Calculated properties

| Formula | Space group | Case | Theory | Volume [Å³ per atom] |
|---|---|---|---|---|
| In₆GaSb₇ | R3m, #160 | +1.6% biaxial strain in the (0001) plane | PET-OMAD-S (machine-learned potential) | 34.5 |